First-principles data

RbNaTa₂O₆ [Amm2, No. 38] by hybrid DFT (HSE06) → calculated band gap 3.8 eV